compound	symmetry	method	volumetric mass density [g/cm³]	signed distance to the hull of all other phases (positive above) [meV/atom]	cohesive energy (E_coh) [eV per atom]
LiCH3	I-43m	r²SCAN	0.83	99	3.46